Compound, Symmetry, Theory, Remark, Total magnetic moment per atom [μB/atom]
La2VTe4, Pbam, r2SCAN+rVV10, -, 0.00
CNF5, P1, r2SCAN+D4, -, 0.00
Mg3VO4, Pm-3m, r2SCAN+U, -, 0.00
BaGe2NbN5, P6_3mc, r2SCAN, -, 0.00
NiCr2ZrO6, Ibca, r2SCAN+U, -, 0.40
NiHf2Te2, P-3m1, r2SCAN+rVV10, -, 0.00
Al3BO6, P-1, r2SCAN, -, 0.00
Cu2CdGeSe2S2, C2, r2SCAN, -, 0.00
BiSi2O4, P-1, r2SCAN+rVV10, -, 0.00
HgThMoSe6, P-4, r2SCAN+rVV10, -, 0.00
Mn18Be8AlSi27, P4mm, r2SCAN, -, 0.00
ZnRh2SiS6, I4_1/amd, r2SCAN+rVV10, -, 0.00
MnCoGe2, Pmmm, r2SCAN, the magnetic order is undecided, 0.36
Mn3Hg, P-4m2, r2SCAN, -, 0.00
Cr2IrSe5, C2/m, r2SCAN+rVV10, the magnetic order is undecided, 0.00
YCrS3, R3c, r2SCAN, -, 0.60
Nd2MgTiO6 (neodymium magnesium titanate), P2_1/c, r2SCAN, 4f moments left out, 0.00
ScFe, P6/mmm, r2SCAN, -, 0.00
MoMn3As3, Cmcm, r2SCAN+rVV10, -, 0.00
Zn5O4, I-4, r2SCAN, -, 0.00
In2F3, C2/m, r2SCAN+rVV10, -, 0.00
ZnBe3WN4, R3m, r2SCAN, -, 0.00
In6B, P63/mmc, r2SCAN, -, 0.00
La3Rh2Pt, P21/m, r2SCAN, -, 0.00